DFT results

When InK2H5 (space group P4/mmm) is calculated with PET-OMAD-S (machine-learned potential), the bulk modulus is 16 GPa.
When PtZn7Ag (space group Fmm2) is calculated with PBEsol, the bulk modulus is 119 GPa.
We ran r²SCAN on Co4ZnGaN2 (space group P-6m2) and found that its bulk modulus is 204 GPa.
When ZnBa3P2O (space group P4/mmm) is calculated with PBEsol, the bulk modulus is 39 GPa.